{"compound": "chalcopyrite LiInTe2", "method": "GLLB-SC", "hole mass (harmonic mean over directions) [m_e]": 0.477}
{"compound": "Hf2ScN", "space_group": "P6_3/mmc", "method": "rVV10", "density of states within about 0.2 eV of the Fermi level [states/eV per atom]": 1.042}